First-principles data

compound  system  method  remark  ionization energy averaged over both surfaces [eV]  mean of the top- and bottom-surface EAs [eV]  calculated E_gap (counting any surface states) [eV]
antipolar Pbca ZrO2 (001) slab in vacuum (6 cation layers)  indexed on a 10.1 × 5.3 × 5.1 Å cell, at -3% biaxial strain, bare  one-shot HSE06 on r2SCAN+rVV10 orbitals and geometries  not checked against measurements; the k-mesh can miss a band edge  7.57  2.63  4.9